Calculated properties

Sc5In3 in P63/mcm was studied in DFT (PBE), where its magnetic moment equals 0.00 μ_B/atom. Within r2SCAN+rVV10, LaMoSbO6 in P-421m is found to have a magnetic moment of 0.00 μ_B/atom. Sr2AsBr in R-3m was studied in r2SCAN+rVV10, where its magnetic moment equals 0.00 μ_B/atom. Na4P2S7 in Fmm2 was studied in r2SCAN+rVV10, where its magnetic moment equals 0.00 μ_B/atom.